Computed values

We ran r²SCAN ΔSCF on r²SCAN+rVV10 geometries on a C atom (in C5H7CuO2; bonded to O and 2 C; one of 2 alike) of the adsorbed product of the step Si-H* + Cu(acac)2 → Si-Cu(acac)* + Hacac on (2×1)-reconstructed Si(100) surface with each dimer atom capped by one H (θ = 0.85 nm⁻²) (remark: not checked against measurements; the product may have lower forms) and found that its initial-state C 1s chemical shift referenced to C bonded to 4 H atoms in the free CH₄ molecule is 3.18 eV. When the gas-phase dissociative electron attachment e⁻ + BH(iPr)2 → BH(iPr)⁻ + iPr is calculated with ωB97M-V//ωB97X-D3(BJ) (remark: not checked against measurements; a ground state's spin is unsure), the 0 K thermochemical limit for the reaction is 3.96 eV. We ran r²SCAN+rVV10 on antipolar orthorhombic Pbca Hf₀.₅Zr₀.₅O₂ (epitaxial constraint: polar phase (011), biaxial strain +2%, orientation of lowest energy for this phase, 1 SQS, Hf₁₆Zr₁₆O₆₄) (remark: not checked against measurements) and found that its ΔE vs. polar Pca21 film is -4.9 meV per formula unit. When Al(CH3CH(CH2)CH3)2(CH3) adsorbed on Al-terminated D023-ZrAl3(110) is calculated with detailed balance with unit sticking on rev-vdW-DF2 (remark: this method missed its lab check on binding energies; some starts fell apart, so it may be short-lived), the log10 k_des (s⁻¹) at 200 °C is 5.0, the log10 k_des (s⁻¹) at 300 °C is 7.5 and the log10 k_des (s⁻¹) at 400 °C is 9.3. When the reaction Mg(C5H5)2(g) + NH2* → NH(MgC5H5)* + C5H6(g) (exchange with a surface group; the two bonds swap partners) at a surface Ga atom on otherwise uncovered (101̄0) surface of In₀.₂₅Ga₀.₇₅N (H bonded to a neighbouring N, A = 1.39 nm² per cell) is calculated with rev-vdW-DF2//r²SCAN+rVV10 (remark: not checked against measurements; a higher saddle may lie on the way; a lower path may exist; crowded by its periodic images; one random arrangement of the alloy; the saddle covers only a later part of the step; the saddle covers only part of the step), the ΔE‡_rev (adsorbed products) is 0.49 eV. When Ga-doped m-ZrO₂ (P21/c), 6.25 cat% Ga, with 1.56% compensating O vacancies (epitaxial constraint: polar phase (001), biaxial strain -3%, orientation of lowest energy for this phase, 1 SQS, Zr₃₀Ga₂O₆₃) is calculated with HSE06 on r²SCAN+rVV10 geometries (remark: not checked against measurements), the energy of the highest filled state with respect to the polar Pca2_1 film's, with the anions as the alignment reference is -0.09 eV and the conduction-band offset relative to the polar Pca21 film (anion-aligned) is -0.22 eV. When the point defect Auᵢ in molybdenum mononitride (space group Pnma) is calculated with r2SCAN meta-GGA (remark: not checked against measurements; the perfect host can distort, which makes this less sure; it pushes an atom of N off its site), the dissolution energy of Au, referenced to bulk Au is 9.55 eV. We ran optB88-vdW//rev-vdW-DF2 on MoOCl4 adsorbed on Mo(110) precovered with 10.7 Si per nm² (1.12 nm² cell) (remark: the same calculation in rev-vdW-DF2 missed its lab check on clean surfaces; the surface itself rearranges; an adsorbed state may be short-lived; it may split as it lands; a ligand has nearly left the adsorbed molecule; the clean surface was searched harder than the layer) and found that its change in adsorption energy relative to the clean surface (positive = weaker binding) is 3.32 eV.